At the transition-state theory on optB88-vdW//r2SCAN+rVV10 level, the reaction HfCp(OMe)3 → C8H13HfO3* + H* (by C-H scission; HfCp(OMe)3 = (cyclopentadienyl)trimethoxohafnium) at a full inhibitor layer of butanethiol (bound by BuSH → C4H9S* + ½ H2; 5.7 per nm²), less one molecule per cell, on bare Ru(0001) (1.57 nm² cell, gas at 10 Pa) (remark: not checked against measurements; an unconfirmed saddle; with estimated vibrations) shows a Arrhenius activation energy of the reaction from the adsorbed state (250 °C) of 1.41 eV, a log10 of the rate constant of the reaction from the adsorbed state in s⁻¹ (250 °C) of -5.2, a log10 of the reverse rate constant in s⁻¹ (250 °C) of 6.5 and a log10 of the reaction probability per collision (250 °C) of -15.6.
At the transition-state theory on HSE06-D3(BJ)//r2SCAN+rVV10 level, the reaction O-[C3H9Si]* + AlCl3 → O-AlCl2* + [C3H9Si]Cl at a full inhibitor layer of (dimethylamino)trimethylsilane (bound by SiMe3(NMe2) + H* → SiC3H9* + C2H7N; 0.7 per nm²) on amorphous SiO2 with a methylated surface, used as a model of SiOCH, having 2.8 Si-CH3 and 1.4 OH per square nanometer (lateral cell area 1.45 nm², under 10 Pa of gas) (remark: not checked against measurements; one patch of a glass that a learned potential made; the slab may have a lower form; with estimated vibrations) shows a Arrhenius activation energy of the reaction from the adsorbed state (250 °C) of 1.41 eV, a log10 of the rate constant of the reaction from the adsorbed state in s⁻¹ (250 °C) of -0.6, a log10 of the reverse rate constant in s⁻¹ (250 °C) of 0.5, a Arrhenius activation energy of desorption of the gaseous product (250 °C) of 1.12 eV, a log10 of the rate constant of desorption of the gaseous product in s⁻¹ (250 °C) of 8.5 and a log10 of the reaction probability per collision (250 °C) of -7.2.
According to transition-state theory on HSE06-D3(BJ)//r2SCAN+rVV10, the reaction Ru(dmbd)(CO)3 → RuC9H10O3(NH2)* (in which the surface's Si-N bond parts, with what it took from the surface in brackets; Ru(dmbd)(CO)3 = tricarbonyl(2,3-dimethylbutadiene)ruthenium) at a full inhibitor layer of acetic acid (bound by AcOH + NH2* → C2H3O2* + NH3; 4.3 per nm²), less one molecule per cell, on a-Si3N4 with 4.3 NH2/nm² and 4.3 NH/nm² (lateral cell area 1.16 nm², under 10 Pa of gas) (remark: not checked against measurements; an unconfirmed saddle; its edge-sharing tetrahedra may be unusually reactive; one patch of a glass that a learned potential made; the slab has a lower form; with estimated vibrations) has a Arrhenius activation energy of the reaction from the adsorbed state (250 °C) of 1.67 eV, a log10 of the rate constant of the reaction from the adsorbed state in s⁻¹ (250 °C) of -4.7, a log10 of the reverse rate constant in s⁻¹ (250 °C) of -1.7 and a log10 of the reaction probability per collision (250 °C) of -16.3.
At the transition-state theory on r2SCAN+rVV10 level, the reaction OH* + AcOH → OAc* + H2O (AcOH = acetic acid) on amorphous WO3 with 4.1 OH per nm² (a model of tungsten's native oxide) (1.46 nm² cell, gas at 10 Pa) (remark: this method missed its lab check on sticking probabilities; from a constrained structure, not a true saddle; one patch of a glass that a learned potential made; with estimated vibrations) shows a Arrhenius activation energy of the reaction from the adsorbed state (250 °C) of 1.21 eV, a log10 of the prefactor of the reaction from the adsorbed state in s⁻¹ (250 °C) of 14.1, a log10 of the rate constant of the reaction from the adsorbed state in s⁻¹ (250 °C) of 2.4 and a log10 of the reaction probability per collision (250 °C) of -5.3.
At the transition-state theory on r2SCAN+rVV10 level, the reaction Mo(NMe2)4 → C8H23MoN4* + H* (by C-H scission; Mo(NMe2)4 = tetrakis(dimethylamido)molybdenum) at a full inhibitor layer of acetic acid (bound by AcOH → C2H3O2* + ½ H2; 7.4 per nm²) on bare W(110) surface (lateral cell area 1.48 nm², under 10 Pa of gas) (remark: not checked against measurements; from a constrained structure, not a true saddle; the inhibitors move aside, over an unknown barrier; with estimated vibrations) shows a Arrhenius activation energy of the reaction from the adsorbed state (250 °C) of 4.55 eV, a log10 of the prefactor of the reaction from the adsorbed state in s⁻¹ (250 °C) of 8.6, a log10 of the rate constant of the reaction from the adsorbed state in s⁻¹ (250 °C) of -35.2 and a log10 of the reaction probability per collision (250 °C) of -49.7.
At the transition-state theory on r2SCAN+rVV10 level, the reaction O-H* + HfCp(NMe2)3 → O-Hf(C5H5)(NMe2)2* + HNMe2 (HfCp(NMe2)3 = (cyclopentadienyl)tris(dimethylamido)hafnium) at a full inhibitor layer of ethanethiol (bound by EtSH + OH* → C2H5S* + H2O; 3.3 per nm²) on a-HfO2 (6.7 OH/nm²) (lateral cell area 1.19 nm², under 10 Pa of gas) (remark: not checked against measurements; a surface atom is drawn up, over an unknown barrier; an unconfirmed saddle; one patch of a glass that a learned potential made; with estimated vibrations) shows a Arrhenius activation energy of the reaction from the adsorbed state (250 °C) of 0.72 eV, a log10 of the prefactor of the reaction from the adsorbed state in s⁻¹ (250 °C) of 10.8, a log10 of the rate constant of the reaction from the adsorbed state in s⁻¹ (250 °C) of 3.9, a log10 of the reverse rate constant in s⁻¹ (250 °C) of 7.6 and a log10 of the reaction probability per collision (250 °C) of -7.7.
According to transition-state theory on ωB97M-V//r2SCAN+rVV10, the reaction O-H* + SiMe(NMe2)3 → O-SiMe(NMe2)2* + HNMe2 (SiMe(NMe2)3 = tris(dimethylamino)(methyl)silane) on a-Al2O3 (7.2 OH/nm²) (lateral cell area 1.11 nm², under 10 Pa of gas) (remark: r2SCAN+rVV10 missed its lab check on sticking probabilities; a higher saddle may lie on the way; one patch of a glass that a learned potential made; the slab has a lower form) has a Arrhenius activation energy of the reaction from the adsorbed state (250 °C) of 0.83 eV, a log10 of the rate constant of the reaction from the adsorbed state in s⁻¹ (250 °C) of 3.7, a log10 of the reverse rate constant in s⁻¹ (250 °C) of 12.6 and a log10 of the reaction probability per collision (250 °C) of -6.7.
According to transition-state theory on r2SCAN+rVV10, the reaction [C2H5O]* + HfCl4 → Cl* + [C2H5O]HfCl3 at a full inhibitor layer of ethanol (bound by EtOH → C2H5O* + ½ H2; 6.7 per nm²), less one molecule per cell, on clean TiN(100) (lateral cell area 1.78 nm², under 10 Pa of gas) (remark: not checked against measurements; from a constrained structure, not a true saddle; the constraint may raise the top; the products lie above the transition state; with estimated vibrations) has a Arrhenius activation energy of the reaction from the adsorbed state (250 °C) of 0.21 eV, a log10 of the prefactor of the reaction from the adsorbed state in s⁻¹ (250 °C) of 12.7, a log10 of the rate constant of the reaction from the adsorbed state in s⁻¹ (250 °C) of 10.7 and a log10 of the reaction probability per collision (250 °C) of -1.8.
At the transition-state theory on r2SCAN+rVV10 level, the reaction O-H* + MoCl5 → O-MoCl4* + HCl at a full inhibitor layer of aniline (bound by aniline + OH* → C6H6N* + H2O; 2.3 per nm²) on hydroxylated monoclinic ZrO2(-111), with 4.5 bridging OH per nm² (1.33 nm² cell, gas at 10 Pa) (remark: not checked against measurements; from a constrained structure, not a true saddle; with estimated vibrations) shows a Arrhenius activation energy of the reaction from the adsorbed state (400 °C) of 1.38 eV, a log10 of the prefactor of the reaction from the adsorbed state in s⁻¹ (400 °C) of 13.1, a log10 of the rate constant of the reaction from the adsorbed state in s⁻¹ (400 °C) of 2.7, a log10 of the reverse rate constant in s⁻¹ (400 °C) of 10.6 and a log10 of the reaction probability per collision (400 °C) of -0.1.
According to transition-state theory on rev-vdW-DF2//r2SCAN+rVV10, the reaction Hf(NMe2)4 → C8H23HfN4* + H* (by C-H scission; Hf(NMe2)4 = tetrakis(dimethylamido)hafnium) at a full inhibitor layer of 1,3-dimethylimidazol-2-ylidene (bound by IMe → C5H7N2* + ½ H2; 3.4 per nm²), less one molecule per cell, on bare Cu(111) surface (lateral cell area 1.48 nm², under 10 Pa of gas) (remark: not checked against measurements; from a constrained structure, not a true saddle; its electronic state is in doubt; the inhibitors move aside, over an unknown barrier; with estimated vibrations) has a Arrhenius activation energy of the reaction from the adsorbed state (250 °C) of 1.64 eV, a log10 of the rate constant of the reaction from the adsorbed state in s⁻¹ (250 °C) of -5.9 and a log10 of the reaction probability per collision (250 °C) of -18.0.
At the transition-state theory on r2SCAN+rVV10 level, the reaction [C6H5N]H* + Mo(NMe2)4 → [C6H5N]Mo(NMe2)3* + HNMe2 (Mo(NMe2)4 = tetrakis(dimethylamido)molybdenum) at a full inhibitor layer of aniline (bound by aniline → C6H6N* + ½ H2; 2.6 per nm²), less one molecule per cell, on bare Mo(110) (1.54 nm² cell, gas at 10 Pa) (remark: not checked against measurements; an unconfirmed saddle; its electronic state is in doubt; with estimated vibrations) shows a Arrhenius activation energy of the reaction from the adsorbed state (250 °C) of 0.12 eV, a log10 of the prefactor of the reaction from the adsorbed state in s⁻¹ (250 °C) of 9.4 and a log10 of the rate constant of the reaction from the adsorbed state in s⁻¹ (250 °C) of 8.2.